DFT results

Crystal; Symmetry; System; Method; Remark; Result
(100)-oriented Al₂TiV surface; I4/mmm, no. 139; 7.7 Å film; PET-OMat-S (machine-learned potential); -; surface energy γ 1.67 J/m²
ordered HfS₀.₂₅Se₁.₅Te₀.₂₅; P3m1, no. 156; selenium-site oxygen (O_Se) (site 6 of 6), 1 in 24; r²SCAN+D3(BJ); -; "a-axis lattice constant 3.738 Å; c-axis lattice parameter 25.03 Å; ⟨dNN⟩ (dopant site, 3-fold coordination) 2.130 Å; relative variation of the volume per atom -1.036 %"
Ba3Os2RuRh3P6; F222; -; PET-MAD-S 1.6 (machine-learned potential); -; "aggregate shear-wave velocity VS 2.451 km s⁻¹; Debye temperature ΘD from the average sound velocity 298.7 K"
AgCd2TlS4; I-42m; -; GGA-PBEsol; -; "computed maximum bandgap in the neighbourhood of the Fermi energy 0.591 eV; computed energy separation between the highest filled and lowest empty states 0.113 eV"
Ca₂Pd₉Sb₄; P3̄m1, no. 164; neutral vacancy on the calcium sublattice (V_Ca), 45-atom cell, from the pure elements; GGA-PBEsol; -; ΔEf 2.47 eV
Al4NP3; Cm; Sn substituting for Al (site 3 of 4), 1 in 16; r²SCAN+SOC; doubtful: it includes the strain energy of another functional's geometry; ΔE_sub 2.51 eV
Fe₅Sn; P3̄m1, no. 164; neutral tin-on-iron antisite (Sn_Fe) (next to 12 Fe and 2 Sn), 36-atom cell, Sn-rich; GGA-PBEsol; -; ΔEf 1.23 eV
O₈Si₂SnZn₂; C2/m, no. 12; neutral zinc-on-silicon antisite (Zn_Si), 26-atom cell, from the pure elements; HSE06; doubtful: it includes the strain energy of another functional's geometry; ΔEf 7.42 eV
ordered Cd₀.₂₅Zn₀.₇₅Se₀.₅Te₀.₅; P3m1, no. 156; -; GGA-PBEsol; -; bulk modulus K 52 GPa
ordered Sn₀.₅Ge₁.₅SiN₄; R3̄m, no. 166; neutral vacancy on the silicon sublattice (V_Si), 56-atom cell; optB88-vdW; doubtful: the moment doesn't fit the electron count, so bands are partly filled on this k-mesh; "net magnetic moment of the simulation cell (spin only) 3.444 Bohr magnetons; largest on-site spin moment 0.476 Bohr magnetons"
(100)-oriented CoCuNi surface; P4/nmm, no. 129; 6.2 Å film; SCAN+rVV10; -; magnetic moment 0.85 μB per atom
Mg5Pt2; C2/c; -; HISS; -; computed band gap Eg 0.00 eV
InSb2Te4; C2/m; -; rev-vdW-DF2; -; N(E) within ~0.4 eV of EF 0.388 states/eV per atom
CuO₄S; Pnma, no. 62; neutral vacancy on the copper sublattice (V_Cu), 48-atom cell; HSE12s; not the ground state; "computed maximum bandgap in the neighbourhood of the Fermi energy 4.022 eV; computed energy separation between the highest filled and lowest empty states 0.022 eV; net magnetic moment of the simulation cell (spin only) 9 Bohr magnetons; largest on-site spin moment 0.944 Bohr magnetons"
NiGa4Al; I4/mcm; In substituting for Ga, 1 in 16; HSE06; doubtful; N(E) within ~0.4 eV of EF 0.174 states/eV per atom
Al₁₀Cu₄Ru; I4/mmm, no. 139; aluminum-site cadmium (Cd_Al) (site 1 of 3), 1 in 20; vdW-DF2; doubtful: it includes the strain energy of another functional's geometry; ΔE_sub 0.96 eV
BPSe₄; I4̄, no. 82; neutral vacancy on the phosphorus sublattice (V_P), 30-atom cell; r²SCAN; -; "mean radial shift ⟨Δr⟩ of the defect's first neighbours (negative if inward) -0.447 Å; maximum host-atom displacement Δr_max 0.832 Å"
(100)-oriented PPt₃Y surface; I4mm, no. 107; 4.0 Å film; r²SCAN; -; surface energy γ 1.44 J/m²
N₅NbTi₃Zr; R3m, no. 160; neutral vacancy on the nitrogen sublattice (V_N) (site 2 of 5), 40-atom cell; r²SCAN; -; N(E) within ~0.4 eV of EF 0.401 states/eV per atom
B₂IrO₆Rh; R3̄, no. 148; iridium-site platinum (Pt_Ir), 1 in 4; BLYP; -; "net magnetic moment of the simulation cell (spin only) 1 Bohr magnetons; largest on-site spin moment 0.403 Bohr magnetons"
AgCuMn₄Pt₂; C222, no. 21; -; vdW-DF; not the ground state; computed band gap Eg 0.00 eV
(112̄0)-oriented ordered Ti₂CGe₀.₅Sn₀.₅ surface; P6̄m2, no. 187; 6.2 Å film; r²SCAN+rVV10; -; surface energy γ 2.54 J/m²
Al₂PtSiSr; Fmm2, no. 42; -; SG4; -; N(E) within ~0.4 eV of EF 0.352 states/eV per atom
IrMgP; P6̄2m, no. 189; -; SevenNet-l3i5 (machine-learned potential); doubtful: it relaxed to a cell whose proportions differ from the given one's by over 8%; ΔEf -0.66 eV/atom
AgCu₂S₈Ti₃; R3̄m, no. 166; -; HSE06; -; N(E) within ~0.4 eV of EF 0.242 states/eV per atom
(001)-oriented TiW₂ surface; I4/mmm, no. 139; 14.2 Å film; WC; -; workfunction 4.16 eV
Ir2Si; Pnma; iridium-site bismuth (site 1 of 2), 1 in 16; HSE06; -; N(E) within ~0.4 eV of EF 0.378 states/eV per atom
MoSe₂Te₄W₂; P6̄m2, no. 187; neutral selenium-on-molybdenum antisite (Se_Mo), 36-atom cell, from the pure elements; PET-OMat-S (machine-learned potential); doubtful: it includes the strain energy of another functional's geometry; ΔEf 3.92 eV
IrO₆RuSr; P312, no. 149; -; BEEF-vdW; -; "N(E) within ~0.4 eV of EF 0.496 states/eV per atom; spin polarisation in the vicinity of the Fermi level 24.12 %; largest on-site spin moment 1.150 Bohr magnetons"
TaNb2; I4/mmm; (001) surface, 19.7 Å film; LDA; doubtful: it includes the strain energy of another functional's geometry; surface energy γ 2.61 J/m²
ordered Hf₃Te₀.₅S₀.₅; I222, no. 23; -; HSE06; -; "N(E) within ~0.4 eV of EF 0.516 states/eV per atom; mixing enthalpy with respect to I4̄ Hf₃Te and I4̄ Hf₃S 24.41 meV/atom"
Nb₃Zn; Pm3̄n, no. 223; neutral vacancy on the niobium sublattice (V_Nb), 32-atom cell, Zn-rich; MACE-MPA-0 (machine-learned potential); -; ΔEf 1.82 eV